First-principles data

TaRuSb [F-43m] was studied in strained cells' levels (r2SCAN, without spin-orbit coupling), where its holes' deformation potential equals 1.2 eV.